Simulation summary

ordered In0.75Al0.25Bi (space group P-43m, #215) / WC (remark: doubtful: it includes the strain energy of another functional's geometry) / E_f: 0.1 eV/atom
CaCd2O3 (space group P-3m1, #164) / WC / E_f: -1.7 eV/atom
W2Si (space group P-3m1, #164) / r2SCAN / E_f: 0.2 eV/atom
CaBi2ZrO6 (space group R-3) / optB88-vdW / E_f: -2.5 eV/atom
Ca2AuGa3 (space group Cm) / r2SCAN+SOC / E_f: -0.7 eV/atom
trigonal Li2ZrF6 / PET-MAD-S 1.6+D3(BJ) (machine-learned potential) / E_f: -3.7 eV/atom
Mg3Ga2O6 (space group R3m, #160) / r2SCAN+rVV10 (remark: doubtful: it includes the strain energy of another functional's geometry) / E_f: -2.6 eV/atom
Sc2In2S (space group R-3m, #166) / vdW-DF2 / E_f: -0.9 eV/atom